Calculated properties

[HSE06+SOC] MgS/MgSe heterojunction (substrate: Zn0.6875Cd0.3125Se(001)): CBO (MgSe − MgS) = -0.130 eV, VBO (MgS − MgSe) = -0.687 eV, computed band gap Eg of MgS = 4.36 eV, computed band gap Eg of MgSe = 3.54 eV
[HSE06+SOC] InAlP (In fraction 0.6875)/GaAsSb (Sb fraction 0.1875) heterojunction (substrate: In0.6875Al0.3125P(001)): CBO (GaAs0.8125Sb0.1875 − In0.6875Al0.3125P) = -0.379 eV, VBO (In0.6875Al0.3125P − GaAs0.8125Sb0.1875) = -0.820 eV, computed band gap Eg of In0.6875Al0.3125P = 2.10 eV, computed band gap Eg of GaAs0.8125Sb0.1875 = 0.902 eV
[HSE06+SOC] ZnCdTe (Zn fraction 0.3125)/Zn0.3125Cd0.5Mg0.1875S0.3125Te0.6875 heterojunction (substrate: Zn0.375Cd0.625Te(001)): CBO (Zn0.3125Cd0.5Mg0.1875S0.3125Te0.6875 − Zn0.3125Cd0.6875Te) = -0.158 eV, VBO (Zn0.3125Cd0.6875Te − Zn0.3125Cd0.5Mg0.1875S0.3125Te0.6875) = 0.171 eV, computed band gap Eg of Zn0.3125Cd0.6875Te = 1.40 eV, computed band gap Eg of Zn0.3125Cd0.5Mg0.1875S0.3125Te0.6875 = 1.42 eV
[HSE06+SOC] InGaAs (In fraction 0.25)/In0.3125Al0.5Ga0.1875As heterojunction (substrate: InP(001)): CBO (In0.3125Al0.5Ga0.1875As − In0.25Ga0.75As) = 0.493 eV, VBO (In0.25Ga0.75As − In0.3125Al0.5Ga0.1875As) = 0.296 eV, computed band gap Eg of In0.25Ga0.75As = 0.609 eV, computed band gap Eg of In0.3125Al0.5Ga0.1875As = 1.40 eV
[HSE06+SOC] GaAs/In0.5625Al0.0625Ga0.375As0.625P0.375 heterojunction (substrate: GaAs(001)): CBO (In0.5625Al0.0625Ga0.375As0.625P0.375 − GaAs) = -0.171 eV, VBO (GaAs − In0.5625Al0.0625Ga0.375As0.625P0.375) = 0.0319 eV, computed band gap Eg of GaAs = 1.30 eV, computed band gap Eg of In0.5625Al0.0625Ga0.375As0.625P0.375 = 1.17 eV
[HSE06+SOC] InP/In0.5625Al0.4375As0.9375P0.0625 heterojunction (substrate: InP(001)): CBO (In0.5625Al0.4375As0.9375P0.0625 − InP) = 0.158 eV, VBO (InP − In0.5625Al0.4375As0.9375P0.0625) = -0.201 eV, computed band gap Eg of InP = 1.38 eV, computed band gap Eg of In0.5625Al0.4375As0.9375P0.0625 = 1.34 eV
[HSE06+SOC] In0.125Ga0.875As0.0625P0.9375/AlAsP (P fraction 0.875) heterojunction (substrate: AlAs0.125P0.875(001)): CBO (AlAs0.125P0.875 − In0.125Ga0.875As0.0625P0.9375) = -0.579 eV, VBO (In0.125Ga0.875As0.0625P0.9375 − AlAs0.125P0.875) = 0.591 eV, computed band gap Eg of In0.125Ga0.875As0.0625P0.9375 = 2.16 eV, computed band gap Eg of AlAs0.125P0.875 = 2.17 eV
[a dielectric-dependent hybrid+SOC] β-Al1.25Ga0.75O3/β-Al0.25In0.25Ga1.5O3 on β-Ga2O3(010): CBO (β-Al0.25In0.25Ga1.5O3 − β-Al1.25Ga0.75O3) = -1.30 eV, computed band gap Eg of β-Al1.25Ga0.75O3 = 6.37 eV, computed band gap Eg of β-Al0.25In0.25Ga1.5O3 = 5.02 eV
[HSE06+SOC] InGaAs (In fraction 0.3125)/In0.125Ga0.875As0.8125P0.1875 heterojunction (substrate: GaAs(001)): CBO (In0.125Ga0.875As0.8125P0.1875 − In0.3125Ga0.6875As) = 0.247 eV, VBO (In0.3125Ga0.6875As − In0.125Ga0.875As0.8125P0.1875) = 0.176 eV, computed band gap Eg of In0.3125Ga0.6875As = 0.878 eV, computed band gap Eg of In0.125Ga0.875As0.8125P0.1875 = 1.30 eV
[HSE06+SOC] AlAs/AlGaAs (Al fraction 0.875) heterojunction (substrate: GaAs(001)): CBO (Al0.875Ga0.125As − AlAs) = 0.0705 eV, VBO (AlAs − Al0.875Ga0.125As) = -0.0772 eV, computed band gap Eg of AlAs = 1.97 eV, computed band gap Eg of Al0.875Ga0.125As = 1.96 eV
[HSE06+SOC] AlPSb (Sb fraction 0.9375)/InAs heterojunction (substrate: InAs(001)): CBO (InAs − AlP0.0625Sb0.9375) = -1.35 eV, VBO (AlP0.0625Sb0.9375 − InAs) = 0.187 eV, computed band gap Eg of AlP0.0625Sb0.9375 = 1.46 eV, computed band gap Eg of InAs = 0.300 eV
[HSE06+SOC] In0.125Ga0.875As/Al0.25Ga0.75As0.875Sb0.125 on GaAs(001): CBO (Al0.25Ga0.75As0.875Sb0.125 − In0.125Ga0.875As) = 0.363 eV, VBO (In0.125Ga0.875As − Al0.25Ga0.75As0.875Sb0.125) = -0.0280 eV, computed band gap Eg of In0.125Ga0.875As = 1.09 eV, computed band gap Eg of Al0.25Ga0.75As0.875Sb0.125 = 1.42 eV
[HSE06+SOC] SiSn (Sn fraction 0.0625)/SiGe (Ge fraction 0.21875) heterojunction (substrate: Si0.75Ge0.25(001)): CBO (Si0.78125Ge0.21875 − Si0.9375Sn0.0625) = 0.0426 eV, VBO (Si0.9375Sn0.0625 − Si0.78125Ge0.21875) = 0.0131 eV, computed band gap Eg of Si0.9375Sn0.0625 = 0.967 eV, computed band gap Eg of Si0.78125Ge0.21875 = 1.02 eV
[HSE06+SOC] Si/Si0.21875Ge0.78125 on Si0.75Ge0.25(001): CBO (Si0.21875Ge0.78125 − Si) = 0.443 eV, VBO (Si − Si0.21875Ge0.78125) = -0.694 eV, computed band gap Eg of Si = 0.961 eV, computed band gap Eg of Si0.21875Ge0.78125 = 0.710 eV
[HSE06+SOC] InAlAs (In fraction 0.4375)/InP heterojunction (substrate: InP(001)): CBO (InP − In0.4375Al0.5625As) = -0.310 eV, VBO (In0.4375Al0.5625As − InP) = 0.166 eV, computed band gap Eg of In0.4375Al0.5625As = 1.53 eV, computed band gap Eg of InP = 1.38 eV
[HSE06+SOC] Ge/SiGe (Ge fraction 0.65625) heterojunction (substrate: Ge0.875Sn0.125(110)): CBO (Si0.34375Ge0.65625 − Ge) = 0.0133 eV, VBO (Ge − Si0.34375Ge0.65625) = 0.171 eV, computed band gap Eg of Ge = 0.335 eV, computed band gap Eg of Si0.34375Ge0.65625 = 0.519 eV
[HSE06+SOC] Al0.9375Ga0.0625As0.3125P0.6875/AlP heterojunction (substrate: Al0.9375Ga0.0625As0.3125P0.6875(001)): CBO (AlP − Al0.9375Ga0.0625As0.3125P0.6875) = -0.170 eV, VBO (Al0.9375Ga0.0625As0.3125P0.6875 − AlP) = 0.204 eV, computed band gap Eg of Al0.9375Ga0.0625As0.3125P0.6875 = 2.10 eV, computed band gap Eg of AlP = 2.13 eV
[a dielectric-dependent hybrid+SOC] β-Ga2O3/β-Al1.25Ga0.75O3 on β-AlGaO3(010): CBO (β-Al1.25Ga0.75O3 − β-Ga2O3) = 1.36 eV, computed band gap Eg of β-Ga2O3 = 5.23 eV, computed band gap Eg of β-Al1.25Ga0.75O3 = 6.67 eV
[HSE06+SOC] AlGaN (Al fraction 0.1875)/InAlN (In fraction 0.1875) heterojunction (substrate: GaN(0001)): CBO (In0.1875Al0.8125N − Al0.1875Ga0.8125N) = 0.0854 eV, computed band gap Eg of Al0.1875Ga0.8125N = 3.57 eV, computed band gap Eg of In0.1875Al0.8125N = 3.67 eV
[HSE06+SOC] GaAs/In0.125Ga0.875As0.875P0.125 heterojunction (substrate: GaAs(001)): CBO (In0.125Ga0.875As0.875P0.125 − GaAs) = -0.0813 eV, VBO (GaAs − In0.125Ga0.875As0.875P0.125) = 0.00114 eV, computed band gap Eg of GaAs = 1.30 eV, computed band gap Eg of In0.125Ga0.875As0.875P0.125 = 1.22 eV
[HSE06+SOC] CdSSe (Se fraction 0.1875)/HgZnSe (Hg fraction 0.4375) heterojunction (substrate: Zn0.125Mg0.875Se(001)): CBO (Hg0.4375Zn0.5625Se − CdS0.8125Se0.1875) = -0.291 eV, VBO (CdS0.8125Se0.1875 − Hg0.4375Zn0.5625Se) = -0.643 eV, computed band gap Eg of CdS0.8125Se0.1875 = 1.91 eV, computed band gap Eg of Hg0.4375Zn0.5625Se = 0.975 eV
[HSE06+SOC] ZnS0.625Te0.375/Hg0.0625Zn0.9375Se0.9375Te0.0625 on ZnSe(110): CBO (Hg0.0625Zn0.9375Se0.9375Te0.0625 − ZnS0.625Te0.375) = -0.224 eV, VBO (ZnS0.625Te0.375 − Hg0.0625Zn0.9375Se0.9375Te0.0625) = 0.194 eV, computed band gap Eg of ZnS0.625Te0.375 = 2.00 eV, computed band gap Eg of Hg0.0625Zn0.9375Se0.9375Te0.0625 = 1.97 eV
[HSE06+SOC] GaAsSb (Sb fraction 0.3125)/GaAsSb (Sb fraction 0.1875) heterojunction (substrate: GaAs(001)): CBO (GaAs0.8125Sb0.1875 − GaAs0.6875Sb0.3125) = -0.0860 eV, VBO (GaAs0.6875Sb0.3125 − GaAs0.8125Sb0.1875) = 0.167 eV, computed band gap Eg of GaAs0.6875Sb0.3125 = 0.909 eV, computed band gap Eg of GaAs0.8125Sb0.1875 = 0.989 eV
[HSE06+SOC] In0.125Ga0.875P/Al0.8125Ga0.1875As0.125P0.875 on GaP(001): CBO (Al0.8125Ga0.1875As0.125P0.875 − In0.125Ga0.875P) = -0.442 eV, VBO (In0.125Ga0.875P − Al0.8125Ga0.1875As0.125P0.875) = 0.423 eV, computed band gap Eg of In0.125Ga0.875P = 2.11 eV, computed band gap Eg of Al0.8125Ga0.1875As0.125P0.875 = 2.09 eV